{"formula": "GaAlSe3", "sg": "R3c", "case": "(11-20) surface, 9.7 Å film", "xc": "HSE", "remark": "doubtful: the cells may differ in a second way, such as a distortion that only some of them made, so their differences needn't come from the stated change", "ionization potential [eV]": 6.41}
{"formula": "Cu2Ti3O8", "sg": "No. 12", "case": "Nb(Ti) (site 1 of 2), site fraction 1/6", "xc": "PET-OMat-S+D3(BJ) (machine-learned potential)", "remark": "not the ground state", "substitution energy [eV]": 1.07}
{"formula": "ZrV2Te6", "case": "Bi(Te) (next to 2 V and 1 Zr) in a sheet, site fraction 1/18", "xc": "HISS", "remark": "doubtful: this k-mesh is coarse for a metal", "work function [eV]": 5.52}
{"formula": "Pb2Cd2SnSe5(010)", "sg": "No. 166", "case": "thickness t = 8.4 Å", "xc": "PET-OMAD-S (machine-learned potential)", "surface energy [J/m²]": 0.31}
{"formula": "In2GaP2As", "sg": "No. 8", "case": "Hg(In) (next to 1 As and 3 P), site fraction 1/12", "xc": "HSE", "remark": "doubtful: it includes the strain energy of another functional's geometry", "substitution energy [eV]": 1.77}
{"formula": "LaNi8P2", "sg": "C2/m", "xc": "r2SCAN+rVV10", "density of states within about 0.4 eV of the Fermi level [states/eV per atom]": 0.723}
{"formula": "L12 PdCu3", "sg": "Pm-3m", "case": "Ge substituting for Pd, 1 in 8", "xc": "WC", "density of states within about 0.4 eV of the Fermi level [states/eV per atom]": 0.311}
{"formula": "Y2HfN3", "sg": "No. 164", "xc": "r²SCAN", "formation energy [eV per atom]": -1.98}